1. chlorine-passivated Si(100)-2×1 surface with one chlorine atom on each dimer atom, etch step (*Ge)(*Si)SiCl2 + HCl(g) → (*Ge)SiCl3 + *SiH (HCl breaking the Si-Si back bond; once the site has reacted with 1 Cl2; Ge in place of one of the site's Si neighbours), 1.18 nm² supercell: rev-vdW-DF2//r2SCAN+rVV10 (remark: not checked against measurements; includes the strain of a crowded layer) E<sub>ads</sub> = E(surface + reactant) − E(surface) − E(reactant) -0.16 eV, relative energy of the product (separated reactants = 0) -0.21 eV
2. low-cristobalite SiO<sub>2</sub>(101) with 4.9 single silanol groups per square nanometre, reaction O-MoCl4* + iPrOH → O-MoCl3(OiPr)* + HCl (co-reactant's ligand exchange; following O-H* + MoCl5 → O-MoCl4* + HCl; the grafted Mo is bonded to one O of the surface), surface cell area 1.63 nm²: RPBE//r2SCAN+rVV10 (remark: not checked against measurements) adsorption energy before reaction, E(adsorbed) − E(separated) -0.03 eV, energy of the separated products relative to the separated reactants 0.42 eV, reaction energy from separated reactants to separated products, best site found 0.11 eV, product-complex energy relative to the separated reactants (products adsorbed, not yet desorbed) 0.76 eV, desorption energy E<sub>des</sub> (gaseous product) -0.34 eV